Formula	Symmetry	Case	Functional	Remark	CBM depth below vacuum [eV]	experiment
Hf$_{3}$S$_{4}$Se$_{2}$	-	2D slab	revPBE	-	4.9	-
GaAl4As5	R3m	(11-20) surface, 8.1 Å film	PBE+D3(BJ)	-	4.2	-
Si3C2Ge	C2	(100) surface, 10.2 Å film	GGA-PBE	-	4.6	-
ordered In$_{0.5}$Ga$_{0.5}$Sb	P3m1, No. 156	(11$\bar{2}$0) slab, 4.5-Å-thick slab	GGA-PBE	-	3.5	-
B$_{2}$NP	R3m, No. 160	(11$\bar{2}$0) slab, 5.8-Å-thick slab	vdW-DF2	-	4.3	-
SiO$_{2}$	I$\bar{4}$, No. 82	(110) slab, 12.5-Å-thick slab	PBE0@PBE	-	3.6	SiO2 (amorphous): electron affinity 0.9 eV (298 K)
beta-ZrI$_{2}$	-	2D slab, 1-layer slab	LDA	-	3.7	-
PbSnS2	Amm2	sheet, 2 layers	rVV10	doubtful	2.9	-